Simulation summary

formula, space group, case, method, result
Nb, Im-3m, +2% biaxial strain in the (001) plane, SevenNet-0 (machine-learned potential), total energy per atom referenced to zero strain 5.733 meV per atom; mean biaxial stress (tension positive) 2.418 GPa
WSeTe, C2/m, -2% biaxial strain in the (100) plane, vdW-DF-cx, V/N 23 Å3/atom
vanadium carbide VC, "Cmcm, #63", -, DFT-LDA, D(E) averaged from about 0.2 eV below to about 0.2 eV above EF 0.502 states/eV per atom; Fermi-surface average of vF 4.615 10⁵ m/s
intermetallic Zr2TiAu, "P42/mmc, #131", -, HSE06 hybrid DFT, computed electronic band gap 0.0 eV
ZnSiN2, R3m, -, TASK, orientationally averaged effective hole mass (harmonic average) 0.764 m_0
Ca3F2Ge, "Cmcm, #63", on the lattice of Ca3SnF2, PBE0, lowest optical phonon frequency at Γ (imaginary shown as negative) 52.05 cm^-1
CaCl2Cs2I2, "I4/mmm, #139", -, HSE06 hybrid DFT, computed electronic band gap 5.0 eV
LaCoH6, R-3m, -0.5% biaxial strain in the (0001) plane, DFT-LDA, total energy per atom referenced to zero strain 0.225 meV per atom; mean biaxial stress (tension positive) -0.928 GPa
KRbS, P63/mmc, -, HSE03, computed minimum direct energy gap 2.613 eV
Br3ClPb4Te2, "Cm, #8", -, DFT-LDA, V/N 32 Å3/atom
Cd2SeTe, "R-3m, #166", -, r2SCAN meta-GGA, D(E) averaged from about 0.2 eV below to about 0.2 eV above EF 0.233 states/eV per atom
LiNO2, Imm2, -, HSE06+BSE, lowest direct exciton binding energy 3.961 eV; first bright exciton energy EX 3.024 eV